Simulation summary

1. indium zinc oxide (amorphous, 1 In per 2 Zn), O atom (bonded to 1 In and 3 Zn; 3.49 Å from the defect) at interstitial H (charge -1; as H on metal; nearest metals Zn at 1.7 Å, Zn at 1.7 Å, Zn at 2.6 Å, Zn at 2.7 Å and Zn at 2.9 Å): DFT (r2SCAN) (remark: not checked against measurements; a learned potential made the glass; usually not the lowest form at this charge; includes a lasting rearrangement of the glass; without the cell's charged background, about 0.2 eV higher per unit of positive charge; with the core hole its sign may differ) initial-state O 1s core-level binding energy shift relative to the O average in the defect-free film -0.36 eV, O 1s BE shift (initial state only, same atom, defective minus pristine) -0.24 eV
2. amorphous In-Ga-Zn oxide (In:Ga:Zn = 3:2:1), O atom (neighbours Ga at 1.84 Å (which has 4 O), In at 2.11 Å (6 O), In at 2.14 Å (5 O); 2.73 Å from the defect) at an O vacancy (charge 0; the missing O was bonded to 1 In and 2 Ga; nearest metals In at 1.7 Å, Ga at 1.8 Å, Ga at 2.6 Å, Ga at 3.1 Å and In at 3.8 Å): DFT (r2SCAN) (remark: not checked against measurements; a learned potential made the glass; with the core hole its sign may differ) initial-state O 1s core-level binding energy shift relative to the O average in the defect-free film 0.11 eV, O 1s BE shift (initial state only, same atom, defective minus pristine) 0.55 eV
3. indium zinc oxide (amorphous, 2 In per 1 Zn), O atom (bonded to 2 In and 1 Zn; 3.24 Å from the defect) at an O vacancy (charge 0; the missing O was bonded to 4 In; nearest metals In at 1.7 Å, In at 2.4 Å, In at 2.5 Å, In at 2.8 Å and Zn at 3.7 Å): DFT (r2SCAN) (remark: not checked against measurements; a learned potential made the glass; includes a lasting rearrangement of the glass; with the core hole its sign may differ) initial-state O 1s core-level binding energy shift relative to the O average in the defect-free film 0.44 eV, O 1s BE shift (initial state only, same atom, defective minus pristine) 0.40 eV
4. non-crystalline In–Ga–Zn oxide with [In]:[Ga]:[Zn] = 1:2:1, O atom (bonded to 1 Ga and 2 Zn; to 1 In, 1 Ga and 2 Zn without the defect; 3.24 Å from the defect) at interstitial H (charge -1; as a hydroxyl; nearest metals Ga at 2.4 Å, Zn at 2.6 Å, In at 3.0 Å, Ga at 3.1 Å and Ga at 3.5 Å): DFT (r2SCAN) (remark: not checked against measurements; a learned potential made the glass; it may ionize in a larger cell; metals trap two of the electrons, and in HSE06 such forms are almost never as stable as charge +1; without the cell's charged background, about 0.2 eV higher per unit of positive charge; with the core hole its sign may differ) initial-state O 1s core-level binding energy shift relative to the O average in the defect-free film -0.65 eV, O 1s BE shift (initial state only, same atom, defective minus pristine) -0.60 eV
5. indium gallium oxide (amorphous, 2 In per 1 Ga), O atom (bonded to 1 In and 2 Ga; to 2 In and 2 Ga without the defect; 2.98 Å from the defect) at interstitial H (charge -1; as a hydroxyl; nearest metals In at 2.8 Å, In at 2.9 Å, Ga at 2.9 Å, In at 3.0 Å and In at 3.1 Å): DFT (r2SCAN) (remark: not checked against measurements; a learned potential made the glass; metals trap two of the electrons, and in HSE06 such forms are almost never as stable as charge +1; includes a lasting rearrangement of the glass; without the cell's charged background, about 0.2 eV higher per unit of positive charge; with the core hole its sign may differ) initial-state O 1s core-level binding energy shift relative to the O average in the defect-free film -0.25 eV, O 1s BE shift (initial state only, same atom, defective minus pristine) -0.52 eV
6. non-crystalline In–Ga–Zn oxide with [In]:[Ga]:[Zn] = 1:1:2, O atom (bonded to 1 In, 1 Ga and 2 Zn; 3.74 Å from the defect) at an O vacancy (charge +2; the missing O was bonded to 1 Ga and 3 Zn; nearest metals Zn at 1.7 Å, Zn at 2.4 Å, Ga at 2.4 Å, Zn at 3.0 Å and Ga at 3.3 Å): DFT (r2SCAN) (remark: not checked against measurements; a learned potential made the glass; includes a lasting rearrangement of the glass; without the cell's charged background, about 0.2 eV higher per unit of positive charge; with the core hole its sign may differ) initial-state O 1s core-level binding energy shift relative to the O average in the defect-free film 0.29 eV, O 1s BE shift (initial state only, same atom, defective minus pristine) 0.21 eV
7. amorphous In-Ga-Zn oxide (In:Ga:Zn = 1:3:2), O atom (bonded to 1 Ga and 2 Zn; to 1 Ga and 3 Zn without the defect; 3.18 Å from the defect) at interstitial H (charge -1; as a hydroxyl; nearest metals Ga at 2.4 Å, Zn at 2.4 Å, In at 2.7 Å, Ga at 3.0 Å and Ga at 3.0 Å): DFT (r2SCAN) (remark: not checked against measurements; a learned potential made the glass; metals trap two of the electrons, and in HSE06 such forms are almost never as stable as charge +1; without the cell's charged background, about 0.2 eV higher per unit of positive charge; with the core hole its sign may differ) initial-state O 1s core-level binding energy shift relative to the O average in the defect-free film -0.68 eV, O 1s BE shift (initial state only, same atom, defective minus pristine) -0.32 eV
8. amorphous In-Zn oxide (In:Zn = 5:1), O atom (bonded to 2 In and 2 Zn; 2.54 Å from the defect) at an O vacancy with one H 3.4 Å away (charge -1; as H on metal; the missing O was bonded to 3 In and 1 Zn; the metals nearest to the vacant site are In at 1.7 Å, In at 2.0 Å, In at 2.4 Å, In at 2.5 Å and Zn at 3.7 Å): DFT (r2SCAN) (remark: not checked against measurements; a learned potential made the glass; the structure isn't a minimum in HSE06; it may ionize in a larger cell; metals trap two of the electrons, and in HSE06 such forms are almost never as stable as charge +1; without the cell's charged background, about 0.2 eV higher per unit of positive charge; with the core hole its sign may differ) initial-state O 1s core-level binding energy shift relative to the O average in the defect-free film 0.53 eV, O 1s BE shift (initial state only, same atom, defective minus pristine) 0.04 eV
9. non-crystalline In–Ga–Zn oxide with [In]:[Ga]:[Zn] = 3:1:1, O atom (bonded to 3 In and 1 Zn; 2.82 Å from the defect) at an O vacancy (charge 0; the missing O was bonded to 2 In and 2 Zn; nearest metals In at 1.6 Å, In at 1.8 Å, Zn at 2.3 Å, Zn at 2.5 Å and Zn at 3.2 Å): DFT (r2SCAN) (remark: not checked against measurements; a learned potential made the glass; includes a lasting rearrangement of the glass; with the core hole its sign may differ) initial-state O 1s core-level binding energy shift relative to the O average in the defect-free film 0.41 eV, O 1s BE shift (initial state only, same atom, defective minus pristine) 0.27 eV
10. amorphous Ga₂O₃, O atom (bonded to 3 Ga; 3.70 Å from the defect) at an O vacancy (charge 0; the missing O was bonded to 2 Ga; nearest metals Ga at 1.4 Å, Ga at 1.6 Å, Ga at 2.7 Å, Ga at 3.6 Å and Ga at 3.6 Å): DFT (r2SCAN) (remark: not checked against measurements; a learned potential made the glass; with the core hole its sign may differ) initial-state O 1s core-level binding energy shift relative to the O average in the defect-free film 0.32 eV, O 1s BE shift (initial state only, same atom, defective minus pristine) -0.07 eV
11. amorphous InGaZnO4 of low density (5.24 g/cm³), O atom (of a hydroxyl; neighbours Zn at 2.00 Å (which has 4 O), Zn at 2.06 Å (4 O), Zn at 2.11 Å (4 O); H at 0.987 Å; 0.99 Å from the defect) at interstitial H (charge +1; as a hydroxyl; nearest metals Zn at 2.4 Å, Zn at 2.4 Å, Zn at 2.7 Å, In at 2.8 Å and Ga at 2.9 Å): DFT (r2SCAN) (remark: not checked against measurements; a learned potential made the glass; includes a lasting rearrangement of the glass; without the cell's charged background, about 0.2 eV higher per unit of positive charge; with the core hole its sign may differ) initial-state O 1s core-level binding energy shift relative to the O average in the defect-free film 0.28 eV, O 1s BE shift (initial state only, same atom, defective minus pristine) 0.33 eV
12. amorphous In-Ga-Zn oxide (In:Ga:Zn = 2:3:1), O atom (bonded to 1 In, 1 Ga and 1 Zn; 3.12 Å from the defect) at an O vacancy (charge +2; the missing O was bonded to 1 In, 1 Ga and 1 Zn; nearest metals Zn at 2.3 Å, In at 2.4 Å, Ga at 2.6 Å, In at 3.0 Å and In at 3.2 Å): DFT (r2SCAN) (remark: not checked against measurements; a learned potential made the glass; includes a lasting rearrangement of the glass; without the cell's charged background, about 0.2 eV higher per unit of positive charge; with the core hole its sign may differ) initial-state O 1s core-level binding energy shift relative to the O average in the defect-free film -0.34 eV, O 1s BE shift (initial state only, same atom, defective minus pristine) 0.11 eV
13. gallium zinc oxide (amorphous, 1 Ga per 5 Zn), O atom (bonded to 1 Ga and 2 Zn; to 1 Ga and 3 Zn without the defect; 2.71 Å from the defect) at an O vacancy (charge +2; the missing O was bonded to 1 Ga and 2 Zn; nearest metals Zn at 2.2 Å, Zn at 2.3 Å, Ga at 2.7 Å, Ga at 3.1 Å and Zn at 3.3 Å): DFT (r2SCAN) (remark: not checked against measurements; a learned potential made the glass; includes a lasting rearrangement of the glass; without the cell's charged background, about 0.2 eV higher per unit of positive charge; with the core hole its sign may differ) initial-state O 1s core-level binding energy shift relative to the O average in the defect-free film -0.07 eV, O 1s BE shift (initial state only, same atom, defective minus pristine) -0.41 eV
14. amorphous In-Ga oxide (In:Ga = 1:2), O atom (bonded to 1 In and 2 Ga; 3.25 Å from the defect) at interstitial H (charge -1; as a hydroxyl; nearest metals Ga at 2.5 Å, In at 2.6 Å, Ga at 2.8 Å, In at 2.9 Å and Ga at 2.9 Å): DFT (r2SCAN) (remark: not checked against measurements; a learned potential made the glass; metals trap two of the electrons, and in HSE06 such forms are almost never as stable as charge +1; includes a lasting rearrangement of the glass; without the cell's charged background, about 0.2 eV higher per unit of positive charge; with the core hole its sign may differ) initial-state O 1s core-level binding energy shift relative to the O average in the defect-free film 0.25 eV, O 1s BE shift (initial state only, same atom, defective minus pristine) 0.67 eV
15. amorphous Ga-Zn oxide (Ga:Zn = 5:1), O atom (bonded to 3 Ga; to 4 Ga without the defect; 2.64 Å from the defect) at an O vacancy with one H 2.8 Å away (charge -1; as H on metal; the missing O was bonded to 3 Ga; the metals nearest to the vacant site are Ga at 1.5 Å, Ga at 1.6 Å, Ga at 2.3 Å, Ga at 2.9 Å and Ga at 3.1 Å): DFT (r2SCAN) (remark: not checked against measurements; a learned potential made the glass; metals trap two of the electrons; without the cell's charged background, about 0.2 eV higher per unit of positive charge; with the core hole its sign may differ) initial-state O 1s core-level binding energy shift relative to the O average in the defect-free film 0.04 eV, O 1s BE shift (initial state only, same atom, defective minus pristine) 0.08 eV
16. gallium zinc oxide (amorphous, 1 Ga per 2 Zn), O atom (bonded to 1 Ga and 2 Zn; 2.99 Å from the defect) at interstitial H (charge -1; as H on metal; nearest metals Ga at 1.6 Å, Ga at 2.4 Å, Zn at 3.0 Å, Zn at 3.2 Å and Zn at 3.3 Å): DFT (r2SCAN) (remark: not checked against measurements; a learned potential made the glass; usually not the lowest form at this charge; includes a lasting rearrangement of the glass; without the cell's charged background, about 0.2 eV higher per unit of positive charge; with the core hole its sign may differ) initial-state O 1s core-level binding energy shift relative to the O average in the defect-free film -0.27 eV, O 1s BE shift (initial state only, same atom, defective minus pristine) 0.10 eV